Calculated properties

When a Ga atom (with a share of the trapped electrons; neighbours O at 1.87, 1.97 and 2.02 Å; nearest metal Ga at 2.54 Å; 1.78 Å from the defect) at an O vacancy holding one H (charge -1; as H on metal; the missing O was bonded to 2 Ga and 1 Zn; nearest metals Ga at 1.4 Å, Ga at 1.8 Å, Zn at 2.8 Å, Ga at 3.2 Å and Ga at 3.3 Å) in amorphous Ga-Zn-O with Ga:Zn = 5:1 is calculated with LAK on r2SCAN geometries (remark: such values missed their lab check; a learned potential made the glass; metals trap two of the electrons; the sign means little, as η is near 1), the ⁷¹Ga C_Q is -25.6 MHz and the η_Q is 0.85.